Simulation summary

1 Sc_Mg + 1 Li_Mg in 16-formula-unit rock-salt MgO (lowest arrangement found, stress-free, space group I4/mmm) was studied in r2SCAN+rVV10 (remark: not checked against measurements), where its average bond length at the Mg sites equals 2.097 angstrom, its shortest Mg bond length equals 2.046 angstrom, its effective CN of Mg atoms equals 6, its largest magnesium shift from the ideal position equals 0.07 angstrom, its average bond length at the Li sites equals 2.149 angstrom and its shortest Li bond length equals 2.140 angstrom.
the gas-phase dissociation Co(NH2)(chd) → Co(NH2) + chd (chd: 1,3-cyclohexadiene) was studied in CCSD(T)//ωB97X-D3(BJ) (remark: not checked against measurements; a ground state's spin is unsure; spin-contaminated), where its bond dissociation energy (BDE) at 0 K equals 2.20 eV.
The ligand transfer F* + NbCl5 → Cl* + NbFCl4, which hands Cl to the added Zr atom (originally bonded to 6 F) on β-ZrF4(100) with one added ZrF4 unit (1.54 nm² cell) was studied in ωB97M-V//r2SCAN+rVV10 (remark: not checked against measurements), where its reactant adsorption energy before reaction (negative means binding) equals -1.21 eV, its reaction energy ΔE = E(separated products) − E(separated reactants) equals 0.00 eV, its energy of the adsorbed product state with respect to the separated reactants equals -1.19 eV and its desorption energy (E_des) of the gas-phase product equals 1.20 eV.
a single In adatom at a densely packed step edge of Al(100) was studied in r2SCAN+rVV10 (remark: this method missed its lab check on metal adatoms), where its E_ads(step foot) relative to the gas-phase atom (negative = exothermic) equals -2.889 eV.
A C atom (bonded to 3 H and O; C-O 1.44 Å; one of 2 alike) of intact adsorbed SiPh(OMe)3 on dehydrated amorphous SiO2 with strained, exposed Si sites and 1.4 free OH/nm² (coverage 0.69 per nm²) was studied in HSE06 ΔSCF on r2SCAN+rVV10 geometries (remark: its lab check passed, but had no case like this; one small patch, and a learned potential made the glass; the surface is metastable, as it has a lower form; at best metastable, as a reacted form is lower), where its C 1s core-level binding energy (CLBE, from the surface's pre-adsorption vacuum level, aligned to one measured peak) equals 292.34 eV.
cadmium monosulfide (CdS) [P63mc] (wurtzite structure, in tension along [2-1-10], other stresses relaxed) was studied in r2SCAN meta-GGA, where its initial modulus of elasticity equals 49 GPa.
Within DD-PBE0 on HSE06 geometries, the (Ta(Hf)–Al(Zr)) defect complex in ordered Hf0.5Zr0.5O2 [Pc] (polar orthorhombic phase, Hf and Zr in alternate (001) planes, charge -1, spin 1/2, about C1 symmetry, nucleus: Hf with 7 O at 2.09 to 2.32 Å, 3.42 Å from the atom with the most spin) (remark: hardly checked against measurements for such a metal; the isotropic part lacks core polarization) is found to have a ¹⁷⁷Hf Fermi contact hyperfine interaction of 10.4 MHz and an axial part (A∥ − A_iso)/2 of the ¹⁷⁷Hf hyperfine tensor of -0.52 MHz.
an MFM capacitor at V = 0 (film: Pca21 ZrO2 (001), both electrodes: W (110)) (8 cation planes thick, bcc W strained to fit the film, abrupt single-domain model, polarization counted from cubic fluorite, with 1 O added for each outermost cation at its top interface, polarized toward the top interface) was studied in r2SCAN+rVV10 (remark: not checked against measurements; includes any change in the interface's reconstruction), where its uncorrected change in energy on oxygen uptake by the stoichiometric interface, with O2 at 0 K as reference equals -4.13 eV per O added.
An ordered substitutional alloy with Be occupying 1/16 of the Ge sites in germanium (Ge) [Fd-3m] (neutral Ge15Be cell of symmetry F-43m, in shear on (111) along [11-2], other stresses relaxed) was studied in r2SCAN meta-GGA, where its volumetric strain at a shear strain of 1.4% equals 0.0 %, its volumetric strain at a shear strain of 3.5% equals -0.1 %, its volumetric strain at a shear strain of 7% equals -0.1 %, its volumetric strain at a shear strain of 10.5% equals -0.2 %, its volumetric strain at a shear strain of 14% equals -0.4 % and its volumetric strain at a shear strain of 17.5% equals -0.6 %.
extra O atom at an interstitial site near the amorphous HfO2/amorphous InGa3Zn2O8 interface (0.2 Å into the amorphous InGa3Zn2O8 from interface 1, bonded to 1 Hf + 1 O + 1 Zn at charge 0, bonded to 1 Hf + 1 In + 1 Zn at charge -2, Fermi level at the VBM of amorphous InGa3Zn2O8, against O2 molecules) was studied in HISS (remark: one site in one model; not converged with the cell's size; not checked against measurements), where its formation energy (q = 0) equals 0.96 eV.
single hydrogen atom at an oxygen vacancy site in amorphous In-Ga-Mg oxide, cation ratio In:Ga:Mg = 1:1:1 was studied in r2SCAN meta-GGA (remark: a learned potential made the glass; not checked against measurements; the RPA puts such levels lower in energy; some of its traps are shallow in r2SCAN, and may ionise in a larger cell), where its std. dev. of the charge-state transition level ε(+1/-1) over sites equals 0.27 eV and its standard deviation among sites of the charge-state transition level (+1/-1), after any energetically downhill hop in either charge state equals 0.24 eV.
The band of the scissor of CH2 bonded to C and Ga (2 modes per cell) at the reacting site after the step O-H* + GaEt3 → O-GaEt2* + C2H6 on hydroxylated (-111) surface of monoclinic HfO2 with 2.3 terminal OH/nm² and 2.3 bridging OH/nm² (1.3 nm² cell) was studied in GGA-PBEsol (remark: such values missed their lab check in r2SCAN+rVV10; the product may have lower forms), where its harmonic freq. (intensity-weighted avg.) equals 1374 cm^-1.
A Cu(i) center in diamond cubic elemental silicon (charge +1) was studied in PBEsol (partly with r2SCAN force constants) + T-matrix (remark: not checked against measurements), where its lowest resonant phonon-scattering frequency, sharp or broad, from the scattering phase shifts equals 1.8 THz.
A Sr(Zr) center in baddeleyite (zirconium(IV) oxide) (net spin 1 μB at charge -1 and 0 μB at charge -2) was studied in r2SCAN meta-GGA (remark: one charge is never the lowest (negative U); such barriers missed their lab check, and real ones can be far lower), where its classical electron capture barrier at charge -1 from the configuration coordinate diagram equals 0.74 eV.
The (V(O)–Be(Ga)) defect complex in beta-gallium sesquioxide (charge 0, spin 1/2, on the Ga site with 4 O at a mean 1.84 Å and the O site with 3 Ga at a mean 1.91 Å, about Cs symmetry, nucleus: O with 3 Ga at 1.83 to 1.93 Å, 1.93 Å from the atom with the most spin, mean of 2 alike) was studied in r2SCAN on HSE06 geometries (remark: this charge is never the stable one; in a test radical the isotropic part was over 25% off the all-electron value), where its isotropic hyperfine parameter a for ¹⁷O equals -56.7 MHz and its anisotropic part b of the ¹⁷O hyperfine interaction (A∥ = a_iso + 2b) equals -3.37 MHz.
Within HSE06 hybrid DFT, H-decorated B_Si near the interface of SiO2 on Si(001), interface model 3 (1.8 Å into the Si from interface 1) (remark: one site in one model; the defect moves or rebonds away from this site; its depth differs with its charge) is found to have a net spin moment of the cell at charge -2 of 0.00 μB.